Task: estimate the r²SCAN+rVV10 result for a C atom (bonded to 3 F and C; one of 2 alike) of intact adsorbed hexafluoroacetylacetone (enol) on clean (0001)-oriented α-Al<sub>2</sub>O<sub>3</sub> surface (coverage = 0.73/nm2) (remark: at best metastable, as a reacted form is lower; a bond of the surface opens).
Answer: shortest C–F bond length 1.30 Å, C-F bond length (max) 1.47 Å, C–C bond length 1.56 Å and Δz above the uppermost heavy atom of the adsorbate-free surface 2.5 Å